Simulation summary

1. isolated Zn atom dissolved in a-SiOₓ of composition x = 1.5, q = +1, average of the lowest-energy sites of the cells: r²SCAN (remark: the glass is a bond-switching model) net spin moment 1 μB